DFT results

Calculations on Ti$_2$RhNiSb$_2$ [R3m, #160] with r2SCAN+rVV10 yield a D(E) averaged from about 0.4 eV below to about 0.4 eV above E$_F$ of 0.832 states/eV per atom.

With mBEEF, we obtain for LaFeCoB$_2$ [I$\bar{4}$m2, #119] (remark: doubtful: the average over energy may be far from the value at the Fermi level itself, and can even change the other way) a D(E) averaged from about 0.4 eV below to about 0.4 eV above E$_F$ of 0.511 states/eV per atom.